DFT results

MS2 predicts that CsGeIO6 (P312) (remark: doubtful: it includes the strain energy of another functional's geometry) has a formation energy of -1.04 eV/atom.

BEEF-vdW predicts that Mo2S5Te3W2 (P3m1) (remark: doubtful: the gap is so narrow that the bands may be crossed or inverted) has a calculated smallest direct gap of 0.441 eV.

HSE06 predicts that CoMo5Pd3Pt (Pmm2) has a net magnetic moment of 0.14 μB/atom.

PET-OMAD-S (machine-learned potential) gives Ge2NiY6 (P-62m) (biaxial ε_∥ = -2%, (10-10) plane) an energy relative to the unstrained cell of 5.634 meV/atom and a mean in-plane stress, positive in tension of -1.906 GPa.